At the optB88-vdW level, TiSnS₄ in P-3m1 shows a V/N of 21.4 Å^3/atom.

According to WC, an ultrathin sheet of Mo₂ReS₅Se has a computed bandgap of 0.00 eV.

At the PBE level, B2 TiRu (+1.2% uniaxial strain along [110]) shows a lowest optical phonon frequency at Γ (imaginary shown as negative) of 212.8 1/cm.

At the PET-OMat-S (machine-learned potential) level, YNi₂Si₂ in I4/mmm (-2% uniaxial strain along [001]) shows a strain-induced change in total energy of 3.140 meV per atom and a uniaxial stress (tension positive) of -3.378 GPa.